Compound  Symmetry  Case  Theory  Remark  Result
Hf4PtZn  Cmmm  -  HSE  -  volume per atom 19.7 A^3/atom
InAl3Sb3As  R3m  -  HSE  doubtful: it includes the strain energy of another functional's geometry  formation energy -0.30 eV atom⁻¹
TiTaWAl  F-43m  -  GGA-PBEsol  -  formation energy -0.17 eV atom⁻¹
InGa3PSb2As  Pmm2  [001] axis strained uniaxially by -1%  SevenNet-l3i5 (machine-learned potential)  -  volume per atom 27.1 A^3/atom